Calculated properties

TiNb$_5$ (P$\bar{3}$m1) / r2SCAN+rVV10 / V/N 17.8 Å^3/atom
C14 Laves phase TmTc2 / DFT (r2SCAN) / V/N 17.8 Å^3/atom